With r²SCAN, we obtain for La4CdOS6 (P63mc) a mean electron effective mass of 6.73 m_e.